Pt2CrAl [I4/mmm]
functional: r2SCAN + SOC
orbital moment μ$_{L}$ of Cr for spins parallel to the c axis: 0.050 μ_B
orbital moment μ$_{L}$ of Al for spins parallel to the c axis: -0.005 μ_B
chromium orbital moment m$_{orb}$ for S ∥ a: 0.016 μ_B
aluminum orbital moment m$_{orb}$ for S ∥ a: -0.001 μ_B

V$_{3}$Cr$_{2}$Al [P4/mmm, #123]
functional: r2SCAN + SOC
orbital moment μ$_{L}$ of Cr for spins parallel to the c axis: -0.006 μ_B
chromium orbital moment m$_{orb}$ for S ∥ a: -0.005 μ_B

Na2CrZrSe4 [P2/m]
functional: r2SCAN + SOC
orbital magnetic moment of chromium with spins along the b axis: -0.005 μ_B
orbital magnetic moment of zirconium with spins along the b axis: -0.019 μ_B
μ$_{orb}$ of Cr (spins ∥ [1 0 0.86]): -0.005 μ_B
μ$_{orb}$ of Zr (spins ∥ [1 0 0.86]): -0.012 μ_B

MgTiCoPt [F$\bar{4}$3m, #216]
functional: r2SCAN + SOC
orbital moment μ$_{L}$ of Co for spins parallel to the c axis: 0.038 μ_B
orbital moment μ$_{L}$ of Pt for spins parallel to the c axis: 0.027 μ_B
cobalt orbital moment m$_{orb}$ for S ∥ a: 0.042 μ_B